DFT results

PBEsol predicts that indium antimonate (space group I41/amd) has a minimum optical phonon frequency ω_min at the Γ point (imaginary modes negative) of -33.38 cm-1.
HSE06 gives CuSn2 (space group Fm-3m) a minimum optical phonon frequency ω_min at the Γ point (imaginary modes negative) of 106.8 cm-1.
PET-OMAD-S (machine-learned potential) gives BaPtTe (space group P63/mmc) a minimum optical phonon frequency ω_min at the Γ point (imaginary modes negative) of 46.41 cm-1.
HSE06 predicts that zircon-type scandium vanadate has a minimum optical phonon frequency ω_min at the Γ point (imaginary modes negative) of 117.7 cm-1.